formula & symmetry & method & remark & ω$_{max}$(Γ) [1/cm] \\
\hline
stannite CuZn$_{2}$InS$_{4}$ & I$\bar{4}$2m, no. 121 & r2SCAN & without LO-TO splitting & 337 \\